Calculated properties

| Crystal | Space group | Theory | Remark | Energy of mixing from K2LiScBr6 and K2LiScI6 in the I4/m structure [meV/atom] |
|---|---|---|---|---|
| monoclinic K2LiScI5Br | Cm, monoclinic | LDA | doubtful: it includes the strain energy of another functional's geometry | 1.863 |